DFT results

[DFT (r2SCAN)] CuGe₃Se₄ in #31: Cu 3d PDOS per atom integrated over occupied states = 9.8, occupied Cu 3d band center relative to the Fermi level = -1.87 eV, Ge 4s PDOS per atom integrated over occupied states = 1.8, occupied Ge 4s band center relative to the Fermi level = -7.44 eV, Ge 4p PDOS per atom integrated over occupied states = 2.0, Se 4p PDOS per atom integrated over occupied states = 4.4
[r2SCAN+U] Fe(SeO4)Cl in P4/nmm: absolute value of the nuclear quadrupole coupling constant of chlorine = 35.3 MHz, maximum chlorine nuclear quadrupole resonance (NQR) frequency = 17.7 MHz, zz component of the O electric-field-gradient tensor in its principal axis system = 18.0 ×10²¹ V/m², O quadrupolar asymmetry parameter η_Q = 0.18, absolute value of the nuclear quadrupole coupling constant of oxygen = 11.1 MHz, maximum oxygen nuclear quadrupole resonance (NQR) frequency = 3.32 MHz
[hybrid DFT (HSE06)] C₅H₆OS in #14: calculated minimum vertical gap between the valence and conduction bands = 4.58 eV, calculated band gap with SOC = 4.56 eV
[DFT (r2SCAN)] Cs₂Rb₄Be₂O₅ in #12: conduction-band effective mass = 0.40 m0
[DFT (r2SCAN)] LaHf₂Ir₂ in #139: shortest Ir–Ir distance = 2.64 angstrom, minimum Hf–Ir interatomic distance = 2.67 angstrom, minimum La–Ir interatomic distance = 3.45 angstrom
[r2SCAN+U] Fe₂Ti₃W(PO₄)₆ in #1: magnetic moment on the tungsten atom = -1.43 μB
[DFT (r2SCAN)] PbCeWO6 in P-31c: atomic volume = 15.5 Å^3/atom
[r2SCAN+rVV10 shifted to the HSE06 gap] CsTlSe in #129: calculated onset–gap separation (E_onset − E_gap) = 0.11 eV, direct absorption edge (α = 10 μm⁻¹) = 2.68 eV, direct absorption coefficient at 589 nm = 5.2 per μm, ideal solar conversion efficiency of a 0.5 micron thick PV cell without phonon-assisted absorption = 27.4 %
[r2SCAN+rVV10 shifted to the HSE06 gap] ZrSnSe₃ in #62: calculated onset–gap separation (E_onset − E_gap) = 0.21 eV, direct absorption edge (α = 10 μm⁻¹) = 2.06 eV, direct absorption coefficient at 589 nm = 13 per μm, ideal solar conversion efficiency of a 0.5 micron thick PV cell without phonon-assisted absorption = 25.7 %
[r2SCAN+rVV10] CsNaPaBr₆ in #163: mean Bader charge on cesium atoms = 0.88 e, mean Bader charge on sodium atoms = 0.88 e, mean Bader charge on protactinium atoms = 2.34 e, mean Bader charge on bromine atoms = -0.68 e
[r2SCAN+U] ε-iron(III) oxide-hydroxide: B/G = 1.60, longitudinal sound velocity = 7.76 km s⁻¹, transverse sound velocity = 4.53 km s⁻¹, average sound velocity = 5.03 km s⁻¹, T_Debye = 738 K, κ_ph,min = 2.3 W/mK
[hybrid DFT (HSE06)] BaHg₂O₂Cl₂ in #127: calculated energy gap = 3.03 eV
[DFT (r2SCAN)] Ba₂InF₈ in #12: heat of formation = -3.26 eV per atom
[r2SCAN+rVV10] C₄H₁₂BrN in #129: hull distance = 104 meV/atom, energy of cohesion = 3.86 eV per atom, ρ = 1.67 g/cc
[DFT (r2SCAN)] Sr₃Sn₂ in #96: linear pressure coefficient of E_g = 33.4 meV/GPa, calculated slope of E_g versus the natural logarithm of volume = -1.07 eV, calculated volume deformation potential of the minimum direct band gap = -1.82 eV, bulk modulus = 32.0 GPa
[r2SCAN+rVV10] C₁₃H₁₄O₇ in #15: electron DOS effective mass = 7.8 m0, electron effective density of states (Nc) at 300 K = 5.5e+20 cm⁻³, ΔE to next CB = 0.14 eV, effective mass of a hole (m*_h) = 27 m0, hole DOS mass m_dh = 19 m0, VB effective density of states at 300 K = 2.1e+21 cm⁻³